Simulation summary

With vdW-DF, we obtain for Sc3CuNi2 [P4/mmm] a mean atomic volume of 17 Å³ per atom.
Calculations on Be$_2$Sn$_2$PAs$_3$ [C2, monoclinic] ((001)-plane biaxial strain: -1.5%) with PET-OMAD-S (machine-learned potential) yield an E$_{strain}$ of 3.854 meV per atom and a direction-averaged in-plane stress σ$_{ip}$ (positive for tension) of -1.935 GPa.